- CH3N(a) → CH2N(a) + H(a) on the Mo(111) facet: rev-vdW-DF2 (remark: this method missed its lab check) activation barrier from the adsorbed reactant 0.45 eV
- amorphous HfO2 with 6.7 OH per nm², reaction [C4H9S]* + MoO2Cl2 → Cl* + [C4H9S]MoO2Cl at a full inhibitor layer of butanethiol (bound by BuSH + OH* → C4H9S* + H2O; 3.3 per nm²), less one molecule per cell,, 1.19 nm² cell: optB88-vdW//r2SCAN+rVV10 (remark: not checked against measurements; one patch of a glass that a learned potential made) reaction energy (from the separated reactants to the adsorbed products) -0.87 eV, reaction energy (from the separated reactants to the separated products) 0.21 eV
- sigma-5 (310)[001] symmetric tilt grain boundary in fcc Ir with Si impurity, substituting on the most compressed Ir site, one solute atom per 0.94 nm²: r2SCAN (remark: this method missed its lab check) segregation energy from a substitutional site in bulk Ir (negative if bound) -0.15 eV
- HCl adsorbed on AlN(0001) with NH2 on 3/4 of the top Al atoms and NH3 on the remaining 1/4, coverage 1.00 per nm², reacted: split into Cl (unbound) and H (on N), 1 Cl-H bond opened: ωB97M-V//r2SCAN+rVV10 (remark: not checked against measurements; the slab has an unscreened polarization field; other products may be lower) reactive adsorption energy from the gas (negative if exothermic) -1.07 eV
- amorphous TiO2 surface with an OH density of 4.1 nm⁻², inhibitor layer of (dimethylamino)trimethylsilane (bound by SiMe3(NMe2) + H* → SiC3H9* + C2H7N), 1.46 nm² cell, 0.7 molecules per nm²: r2SCAN+rVV10 (remark: one patch of a glass that a learned potential made) highest occupied level of the slab (relative to vacuum) -7.31 eV, lowest unoccupied level of the slab (relative to vacuum) -4.43 eV
- adsorbate-free W (110) facet, Si atom (in Cl2Si; bonded to 2 Cl, and to 4 W of the surface) of reacted Si2Cl6 (split into ClSi (on W), Cl2Si (on W) and 3 × Cl (on W)), coverage 0.88 per nm²: PBEsol ΔSCF on r2SCAN+rVV10 geometries (remark: its lab check passed, but had no case like this; other products may be lower) core-level Si 2p3/2 binding energy (from the Fermi level, calibrated to one measured line) 100.25 eV
- the reaction Al(acac)I* → AlI* + acac* on Al/Ni-terminated NiAl(110), acac: acetylacetonate: optB88-vdW//rev-vdW-DF2 (remark: this method puts whole depositions too far uphill) reaction energy (each species adsorbed separately) 1.07 eV
- otherwise H-covered InN(0001), reaction NH3(g) + CH3* → NH2* + CH4(g) (exchange with a surface group; the molecule's H atom bonds to the surface group's C atom, and the rest of the molecule stays on the surface) at a surface In atom, H on three top atoms in four, a neighbouring In bears H, 1.30 nm² cell: HSE06-D3(BJ)//r2SCAN+rVV10 (remark: not checked against measurements) adsorption energy before reaction (negative if bound) -1.62 eV, reaction energy (from the separated reactants to the separated products) -0.74 eV, reaction energy (from the separated reactants to the adsorbed products, before desorption) -1.12 eV, desorption energy of the gaseous product 0.38 eV
- Ti2CN [I4_1/amd], titanium-site ruthenium (RuTi), an ordered alloy: RPBE on r2SCAN geometries (remark: not checked against measurements) solution energy (against bulk Ru and bulk Ti) 3.92 eV
- monoclinic As2Se3, oxygen at an interstitial site (O_i), in the growth that favours it most, with chemical potentials relative to the elements of -1.94 eV for O: r2SCAN+rVV10 with HSE06 band edges (remark: a lower state may be missing; not checked against measurements) formation energy with Fermi level at valence band top (charge 0) 1.26 eV, formation energy with Fermi level at valence band top (charge -1) 2.73 eV, formation energy with Fermi level at valence band top (charge -2) 4.04 eV, formation energy with Fermi level in mid gap 1.26 eV
- gaseous AsS, name: arsenic monosulfide: ωB97X-D3(BJ) zero-point energy 0.039 eV, harmonic wavenumber 632 cm-1
- an O vacancy with added N near the interface of amorphous SiO2 on amorphous InGaZnO4 (model 2), 1.7 Å into the amorphous SiO2 from interface 1: HSE06 (remark: one site in one model; shallow levels aren't counted) stable charge with the Fermi level at the VBM of amorphous InGaZnO4 2 e, stable charge with the Fermi level at the CBM of amorphous InGaZnO4 -1 e